| crystal | symmetry | functional | shear modulus [GPa] | Young's modulus [GPa] |
|---|---|---|---|---|
| Hf2Nb2Fe7Rh | R3m, no. 160 | DFT-r2SCAN | 89 | 227 |